DFT results

formula & symmetry & theory & result & experiment \\
\hline
GeSi7 & P-43m & phonons at Γ and the response to a field (r2SCAN) & static permittivity, as AMSET was given it 12.0 & - \\
Y3Sc2Al3O12 & Ia-3d & DD-r2SCANH with spin-orbit coupling & excess of the least direct gap over the band gap by DD-r2SCANH 0.00 eV & - \\
Fe$_{2}$O(BO$_{3}$) warwickite & P2$_{1}$/c, monoclinic & r2SCAN+U & energy of formation -2.0 eV/atom & - \\
ZnBiAs & P1, triclinic & r2SCAN+rVV10 & density 7.82 g/cm³; energy above competing phases 212 meV/atom; cohesive energy 2.34 eV/atom; states at Fermi level 0.29 per eV per atom & - \\
CaGe$_{2}$O$_{3}$ & Pnma, orthorhombic & HSE06+D3 & volume 15 Å³/atom & - \\
MnFe$_{3}$Al$_{4}$(1 0 4) surface & P4/mmm, tetragonal & r2SCAN & surface energy 1.6 J/m2 & - \\
Mg$_{2}$CdZnO$_{4}$ & Pmn2$_{1}$, orthorhombic & r2SCAN & density 4.71 g/cm³; energy above competing phases 77 meV/atom; cohesive energy 4.30 eV/atom & - \\
InGaTe$_{3}$ & Cc, monoclinic & HSE06 & net moment 0.0 μB/atom & - \\
Mg$_{3}$HfPt$_{4}$(0 0 1) surface & Pmma, orthorhombic & r2SCAN & surface energy 1.4 J/m2 & - \\
Cu$_{2}$ZnGeTeS$_{3}$ & Cm, monoclinic & r2SCAN+rVV10 & volume 20 Å³/atom & - \\
Ru2CrGe & Fm-3m & r2SCAN & shear modulus 149 GPa; Young's modulus 372 GPa & - \\
Mn$_{6}$CoOs & Cmmm, orthorhombic & r2SCAN+DMFT at 600 K with a fixed double counting, paramagnetic, with an assumed rate for phonons & resistivity at 600 K by DMFT 98 μΩ cm; paramagnet's Seebeck coefficient at 600 K by DMFT 0.0 μV/K & - \\
Sr$_{3}$P$_{2}$ & I$\bar{4}$2d, tetragonal & Boltzmann equation in r2SCAN+rVV10 & share of the lattice thermal conductivity that is tunnelling between modes at 300 K by the Boltzmann equation in r2SCAN 22.60 %; ratio of the best direction's lattice thermal conductivity to the worst's at 300 K by the Boltzmann equation in r2SCAN 1.04; lattice thermal conductivity in its worst direction at 300 K by the Boltzmann equation in r2SCAN 1.34 W/(m K); mean width of the phonons, as a share of their frequency, at 300 K by the Boltzmann equation in r2SCAN 2.69 %; mean lattice thermal conductivity at 300 K by the Boltzmann equation in r2SCAN 1.35 W/(m K) & - \\
Ca$_{5}$In$_{2}$As$_{6}$ & Pbam, orthorhombic & r2SCAN+rVV10 & theoretical band gap 0.6 eV & - \\
CsCl-type TlI & Pm$\bar{3}$m, cubic & r2SCAN, on the structure from PBE0 & electronic permittivity in r2SCAN 6.12 & TlI (Cmcm): electronic permittivity 7.7 (square of refractive index, labelled sodium D line) \\
HfPt$_{8}$(4 1 1) surface & I4/mmm, tetragonal & r2SCAN+rVV10 & work function 5.3 eV & - \\